Q: What does r²SCAN on HSE06 geometries give for aluminum-site yttrium paired with aluminum-site yttrium in aluminium nitride (charge -1, spin 1/2, about Cs symmetry, nucleus: N with 4 Al at 1.87 to 1.94 Å, 3.64 Å from the atom with the most spin) (remark: the sign means little, as η is near 1)?
A: The ¹⁴N nuclear quadrupole coupling constant is 0.16 MHz.